Calculated properties

Compound	Space group	System	Functional	Remark	Result
La2Ag6AlGa3	P-6m2	-	vdW-DF3-opt1	-	volume 20.0 Å³/atom
Cd2Ga2O5	R3m	same cell size and shape as Zn2Ga2O5	HSE	-	calculated smallest direct gap 1.911 eV
Y2ScGaN4	Pmmm	-	GGA-PBEsol	-	transverse speed of sound in a polycrystal 4.366 km/s; elastic Debye temperature 619.8 K
ordered W0.75Mo0.25Ta2	Immm	at 16 GPa	EAM (force field)	without LO-TO splitting	highest zone-center phonon frequency 231 cm-1